{"formula": "unmodified ZrN (100) surface", "case": "ordered monolayer of the phosphonic acid C8H19O3P (R-PO(OH)2 → RPO3H* + ½ H2, R = octyl), molecules packed at 3.18 per nm², 1 to a cell", "xc": "optB88-vdW on rev-vdW-DF2 geometries", "remark": "not checked against measurements", "reaction energy per molecule (from the uncoated surface and the gas, negative if favourable) [eV]": -4.93}
{"formula": "(-111) face of bare monoclinic ZrO2", "case": "ordered monolayer of the phosphonic acid C12H24F3O3P (R-PO(OH)2 → RPO3H* + H*, R = 12,12,12-trifluorododecyl, H* on a surface anion), molecules packed at 4.51 per nm², 2 to a cell", "xc": "BEEF-vdW on rev-vdW-DF2 geometries", "remark": "not checked against measurements; a proton has passed between the heads, so the equation gives their average form", "reaction energy per molecule (from the uncoated surface and the gas, negative if favourable) [eV]": -2.43}
{"formula": "unmodified NiAl (110) surface", "case": "ordered monolayer of the phosphonic acid C2H7O3P (R-PO(OH)2 → RPO3H* + ½ H2, R = ethyl), molecules packed at 3.46 per nm², 2 to a cell", "xc": "rev-vdW-DF2", "remark": "not checked against measurements", "reaction energy per molecule (from the uncoated surface and the gas, negative if favourable) [eV]": -2.40, "reaction energy per area (from the uncoated surface and the gas, negative if favourable) [eV/nm²]": -8.3, "work function of the uncoated surface [eV]": 4.91}
{"formula": "clean Rh(111) single-crystal surface", "case": "ordered monolayer of the amine C6H7N (R-NH2 → RNH2*, R = phenyl), molecules packed at 4.02 per nm², 2 to a cell", "xc": "optB88-vdW on rev-vdW-DF2 geometries", "remark": "not checked against measurements", "reaction energy per molecule (from the uncoated surface and the gas, negative if favourable) [eV]": -1.30}
{"formula": "bare MgO(100)", "case": "ordered monolayer of the carboxylic acid C11H5F17O2 (R-COOH → RCOO* + H*, R = 1H,1H,2H,2H-perfluorodecyl, H* on a surface anion), 3.79 molecules per nm², 2 per cell", "xc": "BEEF-vdW on rev-vdW-DF2 geometries", "remark": "not checked against measurements", "reaction energy per molecule (from the uncoated surface and the gas, negative if favourable) [eV]": -1.98}
{"formula": "bare wurtzite ZnO(10-10)", "case": "ordered monolayer of the carboxylic acid C12H22O2 (R-COOH → RCOO* + H*, R = undec-10-enyl, H* on a surface anion), molecules packed at 4.47 per nm², 3 to a cell", "xc": "optB88-vdW on rev-vdW-DF2 geometries", "remark": "not checked against measurements", "reaction energy per molecule (from the uncoated surface and the gas, negative if favourable) [eV]": -3.24}
{"formula": "pristine α-Al2O3(1-102)", "case": "ordered monolayer of the thiol C18H38S (R-SH → RS* + H*, R = octadecyl, H* on a surface anion), molecules packed at 4.11 per nm², 1 to a cell", "xc": "optB88-vdW on rev-vdW-DF2 geometries", "remark": "not checked against measurements", "reaction energy per molecule (from the uncoated surface and the gas, negative if favourable) [eV]": -3.63}
{"formula": "bare Ir(111)", "case": "ordered monolayer of the amine C8H19N (R-NH2 → RNH2*, R = octyl), 5.24 molecules per nm², 1 per cell", "xc": "rev-vdW-DF2", "remark": "not checked against measurements; a thicker slab probably binds a little more strongly", "reaction energy per molecule (from the uncoated surface and the gas, negative if favourable) [eV]": -1.57, "reaction energy per area (from the uncoated surface and the gas, negative if favourable) [eV/nm²]": -8.2}
{"formula": "clean rutile TiO2(110)", "case": "ordered monolayer of the carboxylic acid C7HF5O2 (R-COOH → RCOO* + H*, R = pentafluorophenyl, H* on a surface anion), molecules packed at 2.61 per nm², 1 to a cell", "xc": "rev-vdW-DF2", "remark": "not checked against measurements; sensitive to the slab's thickness", "reaction energy per molecule (from the uncoated surface and the gas, negative if favourable) [eV]": -2.06, "reaction energy per area (from the uncoated surface and the gas, negative if favourable) [eV/nm²]": -5.4}
{"formula": "clean Pd(111) single-crystal surface", "case": "ordered monolayer of the carboxylic acid C19H38O2 (R-COOH → RCOO* + ½ H2, R = octadecyl), molecules packed at 4.36 per nm², 2 to a cell", "xc": "BEEF-vdW on rev-vdW-DF2 geometries", "remark": "not checked against measurements; r2SCAN+rVV10's magnetism here may be an artefact", "reaction energy per molecule (from the uncoated surface and the gas, negative if favourable) [eV]": -1.13, "work function of the uncoated surface [eV]": 5.47}
{"formula": "bare tetragonal SrTiO3(001), SrO-ended", "case": "ordered monolayer of the amine C6H7N (R-NH2 → RNH2*, R = phenyl), molecules packed at 3.3 per nm², 1 to a cell", "xc": "rev-vdW-DF2", "remark": "not checked against measurements", "reaction energy per molecule (from the uncoated surface and the gas, negative if favourable) [eV]": -1.08, "reaction energy per area (from the uncoated surface and the gas, negative if favourable) [eV/nm²]": -3.6}
{"formula": "clean Al(111) single-crystal surface", "case": "ordered monolayer of the carboxylic acid C12H24O3 (R-COOH → RCOO* + ½ H2, R = 11-hydroxyundecyl), molecules packed at 4.15 per nm², 2 to a cell", "xc": "optB88-vdW on rev-vdW-DF2 geometries", "remark": "not checked against measurements; a thicker slab binds a little more weakly", "reaction energy per molecule (from the uncoated surface and the gas, negative if favourable) [eV]": -3.22}
{"formula": "bare rutile SnO2(110)", "case": "ordered monolayer of the carboxylic acid C12H25NO2 (R-COOH → RCOO* + H*, R = 11-aminoundecyl, H* on a surface anion), 4.66 molecules per nm², 2 per cell", "xc": "optB88-vdW on rev-vdW-DF2 geometries", "remark": "not checked against measurements; sensitive to the slab's thickness; not every molecule is bonded to the surface; protons moved, so the layer isn't quite the equation's product", "reaction energy per molecule (from the uncoated surface and the gas, negative if favourable) [eV]": -3.28}
{"formula": "Si(111), with one OH on each top Si atom", "case": "ordered monolayer of the aminosilane C14H16F17NSi (O-H* + R-SiMe2(NMe2) → O-SiMe2R* + HNMe2, R = 1H,1H,2H,2H-perfluorodecyl), 3.13 molecules per nm², 2 per cell", "xc": "BEEF-vdW on rev-vdW-DF2 geometries", "remark": "not checked against measurements", "reaction energy per molecule (from the uncoated surface and the gas, negative if favourable) [eV]": -0.93}
{"formula": "clean Cu(111) single-crystal surface", "case": "ordered monolayer of the carboxylic acid C8H8O2 (R-COOH → RCOO* + ½ H2, R = benzyl), molecules packed at 5.21 per nm², 2 to a cell", "xc": "BEEF-vdW on rev-vdW-DF2 geometries", "remark": "not checked against measurements", "reaction energy per molecule (from the uncoated surface and the gas, negative if favourable) [eV]": -0.03, "work function of the uncoated surface [eV]": 4.99}
{"formula": "clean Ta(110) single-crystal surface", "case": "ordered monolayer of the thiol C12H23F3S (R-SH → RS* + ½ H2, R = 12,12,12-trifluorododecyl), molecules packed at 3.26 per nm², 1 to a cell", "xc": "rev-vdW-DF2", "remark": "not checked against measurements", "reaction energy per molecule (from the uncoated surface and the gas, negative if favourable) [eV]": -3.96, "reaction energy per area (from the uncoated surface and the gas, negative if favourable) [eV/nm²]": -12.9, "work function of the uncoated surface [eV]": 5.00}